Compound & System & Functional & Remark & Result \\
\hline
reaction AlH(EtCp)* → AlH* + (EtCp)* on Al-terminated Ni2Al3(10-11) & - & harmonic transition-state theory on rev-vdW-DF2 & this method missed its lab check on barriers & log10 of the forward rate constant in s⁻¹ at 200 °C 9.5; log10 of the forward rate constant in s⁻¹ at 300 °C 10.0; log10 of the forward rate constant in s⁻¹ at 400 °C 10.4; log10 of the backward rate constant in site⁻¹ s⁻¹ at 300 °C and unit coverages 3.6 \\
elementary step Al(CH$_{3}$)$_{3}$* → Al(CH$_{3}$)$_{2}$* + CH$_{3}$* on Al$_{3}$Sc(111) (Al/Sc termination) precovered with 5.2 I per nm² & supercell area of 1.16 nm² & harmonic transition-state theory on optB88-vdW//rev-vdW-DF2 & the same calculation in rev-vdW-DF2 missed its lab check on clean surfaces' barriers; the layer rearranges into a higher form than its reference, and a lower one may exist & log10 of the forward rate constant in s⁻¹ at 200 °C 4.7; log10 of the forward rate constant in s⁻¹ at 300 °C 5.7; log10 of the forward rate constant in s⁻¹ at 400 °C 6.5; log10 of the backward rate constant in site⁻¹ s⁻¹ at 300 °C and unit coverages 6.3; base-10 logarithm of the reaction probability per incident gas molecule at 300 °C, if not blocked by the layer -6.2 \\
the reaction CH3OH* → CH3* + OH* on Rh(111) precovered with 1.3 hfac per nm² & 1.57 nm² cell, hfac: hexafluoroacetylacetonate & harmonic transition-state theory on r²SCAN+rVV10//rev-vdW-DF2 & the same calculation in rev-vdW-DF2 missed its lab check on clean surfaces' barriers; the barrier may be too high, as the path starts above the reactants' lowest state; the slab's lower magnetic state isn't used & log10 of the forward rate constant in s⁻¹ at 200 °C -9.6; log10 of the forward rate constant in s⁻¹ at 300 °C -5.5; log10 of the forward rate constant in s⁻¹ at 400 °C -2.6; log10 of the backward rate constant in site⁻¹ s⁻¹ at 300 °C and unit coverages -7.9; base-10 logarithm of the reaction probability per incident gas molecule at 300 °C, if not blocked by the layer -11.3 \\
bond scission of adsorbed CH$_{2}$N that gives HCN* and H* on platinum (111) & - & harmonic transition-state theory on optB88-vdW//rev-vdW-DF2 & the same calculation in rev-vdW-DF2 missed its lab check on barriers & log10 of the forward rate constant in s⁻¹ at 200 °C 2.0; log10 of the forward rate constant in s⁻¹ at 300 °C 4.0; log10 of the forward rate constant in s⁻¹ at 400 °C 5.5; log10 of the backward rate constant in site⁻¹ s⁻¹ at 300 °C and unit coverages 3.1 \\
the reaction SiI2N(CH3)2* → SiIN(CH3)2* + I* on Si/Ti-terminated Ti5Si3(0001) & - & harmonic transition-state theory on rev-vdW-DF2 & this method missed its lab check on barriers; the program warned about an electronic state & log10 of the forward rate constant in s⁻¹ at 200 °C 5.1; log10 of the forward rate constant in s⁻¹ at 300 °C 6.4; log10 of the forward rate constant in s⁻¹ at 400 °C 7.3; log10 of the backward rate constant in site⁻¹ s⁻¹ at 300 °C and unit coverages -5.1 \\
the reaction SiHCl3* → SiHCl2* + Cl* on Si-terminated Mo3Si(110) precovered with 8.9 Cl per nm² & 1.35 nm² cell & harmonic transition-state theory on RPBE//rev-vdW-DF2 & the saddle has no imaginary mode on a rigid slab; the surface itself rearranges; the layer rearranges into a higher form than its reference, and a lower one may exist; DFT didn't follow the whole path; the saddle is mainly another motion than the bond's breaking; the reactant is unbound in this method, so this means little & log10 of the forward rate constant in s⁻¹ at 200 °C -41.1; log10 of the forward rate constant in s⁻¹ at 300 °C -32.1; log10 of the forward rate constant in s⁻¹ at 400 °C -25.8 \\
elementary step MoO$_{2}$Br$_{2}$* → MoO$_{2}$Br* + Br* on Zn-covered Mo(110) with 14.3 preadsorbed Zn atoms per nm² & supercell area of 1.12 nm² & harmonic transition-state theory on RPBE//rev-vdW-DF2 & may be too fast, as any rise to the separated fragments isn't counted & log10 of the forward rate constant in s⁻¹ at 200 °C 13.0; log10 of the forward rate constant in s⁻¹ at 300 °C 12.9; log10 of the forward rate constant in s⁻¹ at 400 °C 12.9; common logarithm of the reaction probability per molecule striking the surface from the gas at 300 °C -5.4 \\
the reaction W(C6H6)2* → W(C6H6)* + C6H6* on W(110) & - & harmonic transition-state theory on optB88-vdW//rev-vdW-DF2 & the same calculation in rev-vdW-DF2 missed its lab check on barriers; the path may rise further; only an estimate, as no saddle converged & log10 of the forward rate constant in s⁻¹ at 200 °C 2.6; log10 of the forward rate constant in s⁻¹ at 300 °C 4.1; log10 of the forward rate constant in s⁻¹ at 400 °C 5.2; common logarithm of the reaction probability per molecule striking the surface from the gas at 300 °C 0.0 \\
reaction NiCp(NO)* → Ni(cyclo[CCHCHCHCH])(NO)* + H* on Si-terminated NiSi2(111) precovered with 7.8 H per nm² & supercell area of 1.15 nm² & harmonic transition-state theory on rev-vdW-DF2 & this method missed its lab check on clean surfaces' barriers; the layer rearranges into a higher form than its reference, and a lower one may exist; the surface itself rearranges; may be too fast, as any rise to the separated fragments isn't counted & log10 of the forward rate constant in s⁻¹ at 200 °C -1.6; log10 of the forward rate constant in s⁻¹ at 300 °C 0.9; log10 of the forward rate constant in s⁻¹ at 400 °C 2.7 \\
elementary step H$_{2}$O* → OH* + H* on O-covered Ir(211) with 9.1 preadsorbed O atoms per nm² & supercell area of 1.09 nm² & harmonic transition-state theory on r²SCAN+rVV10//rev-vdW-DF2 & the same calculation in rev-vdW-DF2 missed its lab check on clean surfaces' barriers; the layer has a lower arrangement that the search missed; the search may have missed a lower arrangement of the layer & log10 of the forward rate constant in s⁻¹ at 200 °C -1.4; log10 of the forward rate constant in s⁻¹ at 300 °C 1.1; log10 of the forward rate constant in s⁻¹ at 400 °C 2.8; base-10 logarithm of the reaction probability per incident gas molecule at 300 °C, if not blocked by the layer -3.8 \\
F elimination from adsorbed RhF$_{6}$ to adsorbed RhF$_{5}$ on Si-terminated RhSi(011) (MnP-type, lattice axes b < a < c) carrying 7.6 Cl/nm² & supercell area of 1.58 nm² & harmonic transition-state theory on rev-vdW-DF2 & this method missed its lab check on clean surfaces' barriers; the layer rearranges into a higher form than its reference, and a lower one may exist; an adsorbed state may be short-lived; it may split as it lands; may be too fast, as any rise to the separated fragments isn't counted & log10 of the forward rate constant in s⁻¹ at 200 °C 10.2; log10 of the forward rate constant in s⁻¹ at 300 °C 10.6; log10 of the forward rate constant in s⁻¹ at 400 °C 11.0 \\
reaction (EtCp)* → cyclo[C(CHCH3)CHCHCHCH]* + H* on Ni/Si-terminated NiSi(010) (axes b < a < c) & - & harmonic transition-state theory on rev-vdW-DF2 & this method missed its lab check on barriers & log10 of the forward rate constant in s⁻¹ at 200 °C 7.2; log10 of the forward rate constant in s⁻¹ at 300 °C 8.3; log10 of the forward rate constant in s⁻¹ at 400 °C 9.1; log10 of the backward rate constant in site⁻¹ s⁻¹ at 300 °C and unit coverages 3.3 \\
reaction Ru(acac)2(CO)2* → Ru(acac)2(CO)* + CO* on Al-terminated RuAl(100) precovered with 1.9 acac per nm² & 1.61 nm² cell, acac: acetylacetonate & harmonic transition-state theory on rev-vdW-DF2 & this method missed its lab check on clean surfaces' barriers; an adsorbed state may be short-lived; may be too fast, as any rise to the separated fragments isn't counted & log10 of the forward rate constant in s⁻¹ at 200 °C -0.1; log10 of the forward rate constant in s⁻¹ at 300 °C 2.1; log10 of the forward rate constant in s⁻¹ at 400 °C 3.7 \\
reaction Ru(MeCp)2* + H* → Ru(MeCp)* + MeCpH* on Ru(0001) precovered with 10.1 H per nm² & 1.59 nm² cell, MeCpH: 1-methylcyclopentadiene & harmonic transition-state theory on rev-vdW-DF2 & this method missed its lab check on clean surfaces' barriers; the search may have missed a lower arrangement of the layer; the path may rise further; only an estimate, as no saddle converged; may be too fast, as any rise to the separated fragments isn't counted & log10 of the forward rate constant in s⁻¹ at 200 °C, per site at unit coverages 0.7; log10 of the forward rate constant in s⁻¹ at 300 °C, per site at unit coverages 2.8; log10 of the forward rate constant in s⁻¹ at 400 °C, per site at unit coverages 4.2 \\
reaction Al(CH3CH(CH2)CH3)(CH3)* → Al(CH3CH(CH2)CH3)* + CH3* on Al-terminated D023-ZrAl3(110) & - & harmonic transition-state theory on RPBE//rev-vdW-DF2 & no saddle, as the path falls straight to the products & log10 of the forward rate constant in s⁻¹ at 200 °C 12.7; log10 of the forward rate constant in s⁻¹ at 300 °C 12.7; log10 of the forward rate constant in s⁻¹ at 400 °C 12.6; log10 of the backward rate constant in site⁻¹ s⁻¹ at 300 °C and unit coverages 9.7 \\
reaction N2* → 2 N* on Si-terminated tetragonal WSi2(112) precovered with 14.5 Si per nm² & supercell area of 1.24 nm² & harmonic transition-state theory on RPBE//rev-vdW-DF2 & the surface itself rearranges; the layer rearranges into a lower form than its reference; an adsorbed state may be short-lived; the barrier may be far too high, as the path may not begin at the reactant's lowest pose; the search may have missed a lower arrangement of the layer & log10 of the forward rate constant in s⁻¹ at 200 °C -7.9; log10 of the forward rate constant in s⁻¹ at 300 °C -5.0; log10 of the forward rate constant in s⁻¹ at 400 °C -2.9 \\